Simulation summary

Cd substituting for Al in Cu2GaAlSe4 (I-42m) (1 in 5) was studied in PBEsol, where its substitution energy equals 0.98 eV. Ca at the Cu position (Ca_Cu) in stannite copper cadmium tin sulfide (I4̄2m) (1 in every 8 substituted) was studied in PBEsol, where its substitution energy equals -2.00 eV. Mn at the Zn position (Mn_Zn) in zinc blende ZnS (1 in every 16 substituted) was studied in r²SCAN+rVV10, where its substitution energy equals -0.19 eV. Within r²SCAN+SOC, In at the Mg position (In_Mg) in MgLa₂Ir₃Ge₄ (P4̄m2) (1 in every 4 substituted) (remark: doubtful: it includes the strain energy of another functional's geometry) is found to have a substitution energy of 0.46 eV.